Calculated properties

Q: What does ωB97M-V//r2SCAN+rVV10 give for HCHO adsorbed on bare monoclinic HfO2(-111) (coverage 0.76 per nm², intact) (remark: a bond of the surface opens)?
A: The adsorbate binding energy E_b (more negative = stronger binding) is -1.81 eV.

Task: estimate the rev-vdW-DF2//r2SCAN+rVV10 result for the reaction O-H* + MoCl5 → O-MoCl4* + HCl at a full inhibitor layer of butanethiol (bound by BuSH + OH* → C4H9S* + H2O; 4.1 per nm²), less one molecule per cell, on amorphous WO3 surface bearing 4.1 OH groups per square nanometer, a model of the native oxide on W metal (A = 1.46 nm² per cell) (remark: not checked against measurements; from a constrained structure, not a true saddle; one patch of a glass that a learned potential made; the constraint may raise the top; the true top may be higher).
Answer: apparent barrier (transition state vs. separated reactants) 0.67 eV, E_a from the adsorbed state 1.88 eV and shift of the transition-state energy by the inhibitor, inhibited less uninhibited surface, each at its best site 0.77 eV

Q: What does r2SCAN+rVV10 give for In-doped antipolar orthorhombic Pbca HfO2 with 6.25% In on the cation sites and 1.56% charge-compensating O vacancies on the O sites (fully relaxed Hf30In2O63 supercell, one special quasi-random structure) (remark: not checked against measurements)?
A: The shortest edge length of the pseudo-cubic unit cell is 5.007 Å, the intermediate axis length of the pseudocubic unit cell is 5.051 Å and the largest pseudocubic lattice parameter is 5.226 Å.

Q: What does LAK on r2SCAN geometries give for an O atom (bonded to 2 Ga and 1 Zn; 2.92 Å from the defect) at an O vacancy (charge 0; the missing O was bonded to 2 In and 1 Ga; nearest metals In at 2.4 Å, In at 2.5 Å, Ga at 3.1 Å, Ga at 3.4 Å and In at 3.5 Å) in InGaZnO4 (amorphous, low density, 5.24 g/cm³) (remark: such values missed their lab check; a learned potential made the glass)?
A: The ¹⁷O QCC (C_Q) is 4.06 MHz.

Q: What does PBEsol give for ZrO2 in the polar orthorhombic Pca2_1 structure with Y replacing 6.25% and Ge replacing 3.12% of the cations, charge-balanced by vacancies on 1.56% of the O sites (at zero stress, single quasirandom Zr29Y2GeO63 supercell without domain walls, tensor axes: 1 long axis, 3 along P (P = 0 in fluorite)) (remark: not checked against measurements)?
A: The piezoelectric tensor component d31 is -1.1 pm/V, the piezoelectric tensor component d32 is -3.2 pm/V, the piezoelectric tensor component d15 is 0.2 pm/V and the piezoelectric tensor component d24 is 13.4 pm/V.

Task: estimate the r2SCAN result for molybdenum [No. 229] (triaxial tension, σ_1 = σ_2 = σ_3) (remark: past the first instability in r2SCAN).
Answer: relative volume change at 18% mean linear strain 64.3 % and relative volume change at 20% mean linear strain 72.8 %

Q: What does r2SCAN-D4/SMD//B3LYP-D4 give for the oxidation of the Si–Si bond in the silicon cluster model SiH2F-SiH3 by HO2⁻ in aqueous solution (3 additional explicit water molecules, 1 M etchant, stepwise oxidation) (remark: this method missed its lab check; no saddle was found, so a constrained structure stands in for it; in ωB97M-V/SMD it lies below a neighboring minimum, so is no barrier from that side)?
A: The ΔG_TS1 relative to the sum of the isolated reactants (Si–O bond making, T = 25 °C) is 14.4 kJ/mol.

Task: estimate the RPBE on rescaled rev-vdW-DF2 geometries result for In_Sc in Al3Sc(111) (Al/Sc-terminated, site depth 0.2 Å) (off-site relaxation of In) (remark: the same calculation in rev-vdW-DF2 missed its lab check on pure metals).
Answer: ΔE for host + InH3(g) → host with In in place of one Sc + 3/2 H2(g) + Sc(s) -0.32 eV and E_seg (vs. equivalent site 4.9 Å deep, negative when this site is preferred) -1.92 eV

Q: What does r2SCAN give for an added F atom (bonded to 1 Zr at 2.24 Å and 3 Ti at 2.26 to 2.42 Å; 1.3 Å outside the electrode's outer plane that the polarization points away from) at F on O's site (1.3 Å outside the electrode's outer plane that the polarization points away from) in a stack of orthorhombic Hf0.5Zr0.5O2 between TiN(111) electrodes with 5.6 more O per nm² (remark: one small model of the interface; the oxide has a head-to-head domain wall)?
A: The Bader partial charge q of fluorine (ground state) is -0.86 e.

Task: estimate the rev-vdW-DF2 result for the (310) facet of nickel disilicide [No. 225] (remark: not checked against measurements).
Answer: work function 4.92 eV
Experiment gives NiSi2 (Fm-3m) a work function of 5.03 eV.

Q: What does rev-vdW-DF2 give for an ordered monolayer of the alkyne C20H38 (R-C≡CH → RCC* + ½ H2, R = octadecyl) on bare W(110) substrate (Γ = 4.72 molecules nm⁻², 1/cell)?
A: The gauche defect count of the molecular tails is 0 per cell, the average number of bonds to the surface is 6 per molecule and the mean bonding distance between carbon in the molecule and tungsten in the surface is 2.23 Å.

Q: What does LAK give for the Zr-Hg compound ZrHg3 [No. 221] (DFT-r2SCAN optimised crystal structure) (remark: the lattice has imaginary phonons at 295 K in one or more functionals)?
A: The ρ₀λ figure of merit in the constant-mean-free-path approximation is 11.3 ×10⁻¹⁶ Ω m².

Q: What does r2SCAN on r2SCAN+rVV10 geometries give for a C atom (bonded to 3 H and Pt; 5.4 Å above the adsorbate-free surface's top heavy atom) of intact adsorbed Pt(MeCp)Me3 on Ir(111), with a quarter layer of O in fcc hollows (2×2) (coverage 0.98 per nm²) (remark: a charge-transfer final state, so the main line may lie higher)?
A: The atoms-in-molecules (AIM) charge on C with the core vacancy present and its charge counted is -1.04 e and the change in adsorbate Bader electron population from the ground state to the core-hole state (overestimates electron transfer) is 0.78.

Q: What does r2SCAN on r2SCAN+rVV10 geometries give for a Si atom (bonded to 4 C) of gaseous (hexafluoroacetylacetonato)(vinyltrimethylsilane)copper (Cu(hfac)(vtms)) (one molecule in free space)?
A: The ground-state partial charge on Si from Bader analysis is 2.79 e and the atoms-in-molecules (AIM) charge on Si with the core vacancy present and its charge counted is 1.85 e.

Task: estimate the r2SCAN+rVV10 result for the band of the Ge-H stretch of GeH bonded to three Si (2 modes per cell) at the reacting site before the step H* + H* → H2(g) (at neighbouring atoms of two dimers in one row (Ge-H and Ge-H)) on (001)-oriented silicon (2×1 surface, bare apart from the active site) (in-plane cell area of 2.4 nm²).
Answer: lowest harmonic normal-mode frequency within the band 2059 cm^-1, highest harmonic frequency in the band 2088 cm^-1, harmonic IR band position for out-of-plane polarization 2074 cm^-1 and harmonic wavenumber for an electric field parallel to the surface 2066 cm^-1

Task: estimate the r2SCAN on r2SCAN+rVV10 geometries result for a freestanding (101)-oriented tetragonal ZrO2 (P42/nmc) thin film with a thickness of 6 cation layers (bare slab, Sr-doped in the central layers, 1 Zr replaced and 1 O removed per 45 Å² cell, indexed to a 3.6 × 3.6 × 5.2 Å cell) (remark: not checked against measurements; the doped film is only metastable).
Answer: dopant solution energy (rocksalt SrO consumed, monoclinic ZrO2 formed) 0.116 eV per Sr and magnitude of the doping-induced change in the vacuum-level step 0.15 eV